First-principles data

formula  space group  system  theory  remark  result
polar orthorhombic (Pca21) ZrO2 with La on 6.25% of the cation sites and compensating vacancies on 1.56% of the O sites  -  (111) film at -1% biaxial strain, one quasi-random Zr30La2O63 cell, single domain, axis 1 the long one and 3 along the polarization as counted from fluorite  GGA-PBEsol  not checked against measurements  e33 -1.72 C/m2; e31 -1.23 C/m2; e32 -1.79 C/m2; e15 -0.27 C/m2; e24 0.75 C/m2
V_O near the a-Al2O3/a-InGa3Zn2O8 interface  -  2.3 Å into the amorphous InGa3Zn2O8 from interface 2, total charge +2, reaction: H in the O vacancy + H on a nearby anion → the vacancy + H2  HSE  one path at one site in one model; the H2 is bound to the site; may include a change elsewhere in the stack; the end is hardly a minimum; more than one step, with one saddle converged; not checked against measurements  reverse reaction barrier 0.01 eV
amorphous Al2O3 surface bearing 7.2 OH groups per nm²  -  reaction [C4H10N]* + MoO2Cl2 → Cl* + [C4H10N]MoO2Cl* at a full inhibitor layer of butylamine (bound by BuNH2 + OH* → C4H10N* + H2O; 3.6 per nm²), less one molecule per cell,, lateral cell area: 1.11 nm²  r²SCAN+rVV10  an unconfirmed saddle; one patch of a glass that a learned potential made; other bonds change too; the slab has a lower form  transition-state Bader charge of the reacting Al atom 2.58 e; transition-state Bader charge of the reacting N atom -1.20 e; transition-state Bader charge of the reacting Mo atom 2.49 e; transition-state Bader charge of the reacting Cl atom -0.59 e
free-standing HfO2 slab (parent phase: tetragonal P42/nmc, orientation: (101), cation layers: 6)  -  indexed on a 3.6 × 3.6 × 5.2 Å cell, bare, doped with 2 N for O and 1 O vacancy per 45 Å² cell, dopants in the second cation layer  PBEsol on r²SCAN+rVV10 geometries  the same calculation in r2SCAN+rVV10 missed its lab check; the doped film is only metastable; the doped film is only metastable with the dopants in the middle  seg. energy w.r.t. film centre (negative = favourable) -0.549 eV per N
amorphous-phase Si2N2O  -  one N2 molecule, solute at rest in its lowest-energy site in one amorphous cell, centred 2.62 Å from the nearest atom of the solute-free host, minimum solute–host separation r(N–O) = 2.55 Å  r²SCAN+rVV10  a learned potential made the glass; for the intact gas, which may also react with the glass  total Bader charge of the molecule -0.03 e; molecular bond length 1.113 Å; maximum host-atom displacement 0.12 Å; host strain energy 0.07 eV
interstitial hydrogen near the interface between SiO2 and Si(110)  -  0.0 Å into the Si from interface 2, bonded to 1 O at charge +1, bonded to 1 Si at charge -1, Fermi level at the VBM of Si, against H2 molecules  HISS  one site in one model; its depth differs with its charge; not checked against measurements  E^f (q = +1) 0.19 eV
reaction Ta(N(CH3)2)4(NH2)* → Ta(HN(CH3)2)(N(CH3)2)3(NH)* on N-terminated ε-TaN(10-11)  -  -  harmonic transition-state theory on r²SCAN+rVV10//rev-vdW-DF2  the same calculation in rev-vdW-DF2 missed its lab check on barriers  log₁₀ of the forward rate constant kf (s⁻¹) at 200 °C 1.8; log₁₀ of the forward rate constant kf (s⁻¹) at 300 °C 3.6; log₁₀ of the forward rate constant kf (s⁻¹) at 400 °C 4.9; base-10 logarithm of the reverse reaction rate constant in s⁻¹ at 300 °C 0.4
the Σ3 (771)/(113)[1-10] asymmetric tilt grain boundary in rock-salt TiN  -  -  r²SCAN  -  largest interstitial void radius, measured to the nearest nucleus 2.01 Å
Be atom inserted into amorphous InGaZnO4  -  in charge state +2, EF = (E_VBM + E_CBM)/2, averaged over the most favourable site per cell  DD-PBE0 on r²SCAN geometries  not checked against measurements; a learned potential made the glass  solution energy relative to an isolated Be atom -9.43 eV
monoclinic β polymorph of Ga2O3 (C2/m) with Ga-site Lu doping (site fraction 8.33%, dopant density 3.2×10²¹/cm³)  -  periodic array of neutral dopants, site beside 6 O, at the undoped r2SCAN lattice, site symmetry m  r²SCAN  not checked against measurements  ⟨dNN⟩ around Lu 2.150 Å; shortest Lu nearest-neighbor distance 2.079 Å; largest distance from Lu to a nearest neighbor 2.223 Å; deviation of the lutetium position from the ideal site 0.14 Å; mean nearest-neighbour distance at the substitution site in the pristine host 1.998 Å
zinc oxide  -  Cu_Zn-H_i complex, charge +1, spin 1/2, about Cs symmetry, nucleus: O with 1 Cu at 1.90 Å and 3 Zn at 2.02 Å, 1.9 Å from the atom with the most spin  r²SCAN on HSE06 geometries  in a test radical the isotropic part was over 25% off the all-electron value  ¹⁷O hyperfine coupling (Axx + Ayy + Azz)/3 -47.8 MHz; anisotropic part b of the ¹⁷O hyperfine interaction (A∥ = a_iso + 2b) -23.8 MHz
bixbyite indium oxide  Ia-3  Si_In, at the 8a Wyckoff position with 6 O nearest neighbours, average distance 2.18 Å  HSE  -  distance between Si and its nearest neighbor O in the +1 charge state 1.86 Å; displacement of Si from the lattice site in charge state +1 0.00 Å
(001) face of silicon (2×1 structure, rest of the surface covered with H)  -  band of the twist of SiH2 bonded to two Si (one mode per cell) at the reacting site before the step Cl* + H* → HCl(g) (with both atoms from the first of two neighbouring top atoms that aren't dimerised (SiH-Cl and SiH-H); each site atom also has an outer H), lateral cell size 2.4 nm²  GGA-PBEsol  not checked against measurements; rough, from few k-points  IIR per cell (in-plane, x + y) 5.7 km/mol
gas-phase dissociative electron attachment e⁻ + SbH2(NEtMe) → SbH2 + NEtMe⁻  -  -  CCSD(T)//ωB97X-D3(BJ)  not checked against measurements  minimum energy thermochemically required for the reaction at 0 K 1.43 eV
dehydrated amorphous SiO2 surface exposing strained silicon atoms and bearing 1.4 free OH groups per square nanometer  -  surface Si atom (bonded to 4 O, and to N of the adsorbate; 1.5 Å below the adsorbate-free surface's top heavy atom) beside intact adsorbed NH3, adsorption density 0.69 nm⁻²  r²SCAN ΔSCF on r²SCAN+rVV10 geometries  its lab check passed, but had no case like this; one small patch, and a learned potential made the glass; the surface is metastable, as it has a lower form  silicon 2p3/2 ionisation energy referred to the adsorbate-free surface's vacuum level after calibration against a single measured line 109.43 eV; Si 2p3/2 binding energy shift relative to the substrate peak 0.62 eV; initial-state component of the Si 2p3/2 binding energy shift with respect to the substrate line 0.78 eV; Si 2p3/2 XPS shift due to final-state effects, measured from the substrate's own peak -0.16 eV
CH2 on Mo(111)  -  -  rev-vdW-DF2  this method missed its lab check  formation energy ΔEf with respect to gaseous CH4 and H2 0.50 eV
gas-phase dissociative ionization e⁻ + GeMe3(OPh) → GeMe3⁺ + OPh + 2 e⁻  -  -  r²SCAN-D4//ωB97X-D3(BJ)  not checked against measurements  minimum energy thermochemically required for the reaction at 0 K 9.50 eV
bare monoclinic ZrO2(-111)  -  C atom (bonded to 2 H and 2 C; one of 2 alike) of intact adsorbed Ru(EtCp)2, coverage 0.75 per nm²  HSE06 ΔSCF on r²SCAN+rVV10 geometries  its lab check passed, but had no case like this  carbon 1s ionisation energy referred to the adsorbate-free surface's vacuum level after calibration against a single measured line 290.50 eV
a single Ru adatom on two layers of pseudomorphic Pt on Ru(0001)  -  -  r²SCAN+rVV10  the adatom is metastable, as it's lower once it enters or rearranges the surface; the added element's arrangement is assumed  d(ad–Pt), shortest, most stable site 2.49 Å; height above the topmost atom of the clean surface at the most stable adsorption site 1.95 Å; Bader partial charge at the energetically preferred site 0.57 e; abs(μ_spin) on the adatom (Hirshfeld, lowest site) 2.95 μB
W on Ti's site in amorphous Ti42C17N41  -  mean over sites  r²SCAN  a learned potential made the glass  atoms-in-molecules (AIM) charge on W 1.88 e; Bader atomic volume of W 11.9 Å³; atomic magnetic moment of W 0.0 μB; nearest-neighbor distance of W 1.98 Å
monoclinic (P21/c) ZrO2 with Y on 12.5% of the cation sites, Si on 6.25% of the cation sites and compensating vacancies on 3.12% of the O sites  -  stress-free, one quasi-random Zr26Y4Si2O62 cell  r²SCAN+rVV10  the monoclinic phase is strongly distorted  monoclinic angle β 98.8 °; cell volume divided by the number of cation sites 35.63 Å³
[Ru(HSO4)(H2O)5]2+ = [Ru(SO4)(H2O)5]+ + H+ (aqueous)  -  ligand, in any protonation state: sulfate  ωB97M-V/SMD//B3LYP-D4 with no outer waters and a literature proton hydration energy  this method missed its lab check; the method's mean absolute error on like measurements is 4.1 log units  pK_a at 25 °C -11.8; ΔrG° at 25 °C -67.1 kJ mol⁻¹
splitting of AlH(N(CH3)3)* into AlH* and N(CH3)3* on the Al/Rh termination of RhAl(110)  -  -  RPBE//rev-vdW-DF2  further bonds break past the saddle  activation energy from the adsorbed reactant 1.15 eV
surface reaction TiBr4* + AlCl3* → AlBrCl3* + TiBr3* on the Al-terminated γ-TiAl(110) surface  -  -  optB88-vdW//rev-vdW-DF2  this method puts whole depositions too far uphill  ΔEr (each adsorbed species calculated separately) 0.62 eV
InGaZnO4 with an amorphous structure  -  O atom (neighbours Zn at 2.10 Å (which has 4 O), In at 2.11 Å (4 O), In at 2.28 Å (5 O), In at 2.42 Å (5 O); 2.45 Å from the defect) at an O vacancy (charge 0; the missing O was bonded to 3 In; nearest metals In at 1.7 Å, In at 1.8 Å, In at 2.1 Å, Zn at 3.1 Å and In at 3.2 Å), spectrum broadened by 1 eV, photon energies calibrated using the experimental ZnO peak  r²SCAN with a full core hole  not checked against measurements; a learned potential made the glass  O K-edge absorption intensity at the top of peak 1 of 2 (as a cross section) 0.76 Mb; cross section at the 2nd of 2 maxima in the O K-edge NEXAFS 1.00 Mb
180° domain wall of (010) orientation in Hf0.5Zr0.5O2 in its polar orthorhombic Pca2_1 structure  -  with the tetragonal pattern reversed and the polar layers shifted by half a cell, cations ordered in planes that alternate along c, at +1% biaxial strain across the polar axis  r²SCAN+rVV10  not checked against measurements; the cell's two walls differ  domain wall formation energy (DWE) 337.5 mJ/m²; DW motion barrier for a uniform one-step displacement of the whole wall, O confined to its cation tetrahedron 254.4 mJ/m²; field that eliminates the Peierls barrier for rigid wall motion at 0 K, with oxygen retained in its cation tetrahedron 47 MV/cm
gaseous TaCl3(NH2)⁺  -  singlet, cation of: amidotrichlorotantalum  ωB97X-D3(BJ)  -  shortest centre–ligand Ta–Cl bond distance 2.212 Å; center-to-ligand d_max(Ta–Cl) 2.223 Å; Ta–N interatomic distance 1.901 Å; smallest chlorine–tantalum–chlorine angle 109 °; widest angle at tantalum between two Ta–Cl bonds 114 °; angle subtended at Ta by Cl and N 108 °
cleavage of the IrCl3–OH bond in gas-phase IrCl3(OH)  -  -  PBE0-D3(BJ)//ωB97X-D3(BJ)  not checked against measurements  bond dissociation energy at 0 K 2.53 eV
gaseous RhOBr  -  name: bromooxorhodium  ωB97M-V//ωB97X-D3(BJ)  -  lowest-energy spin multiplicity 3
clean Co(0001)  -  ordered monolayer of the amine C8H19N (R-NH2 → RNH2*, R = octyl), coverage 5.44 molecules nm⁻², 2 per surface cell  BEEF-vdW on rev-vdW-DF2 geometries  not checked against measurements; uncertain by about 0.2 μB  change in the ferromagnetic slab's spin magnetic moment on monolayer formation -0.2 μB per molecule
an adlayer of EtCp on Ni-terminated δ-Ni2Si(100) (axes b < a < c)  -  1.57 nm² cell  rev-vdW-DF2  -  surface work function at 0.6 adsorbates/nm² 4.46 eV; q_Bader per adsorbate (average, 0.6 nm⁻²) -0.21 e; surface work function at 1.3 adsorbates/nm² 4.13 eV; q_Bader per adsorbate (average, 1.3 nm⁻²) -0.26 e; surface work function at 1.9 adsorbates/nm² 3.83 eV; q_Bader per adsorbate (average, 1.9 nm⁻²) -0.30 e
CoSi2  Fm-3m  jump of one host Co atom into a neighboring Co vacancy, 3.76 Å jump with fractional vector 0, 0.5, 0.5  r²SCAN  not checked against measurements; the jump passes through an intermediate minimum  migration barrier 2.78 eV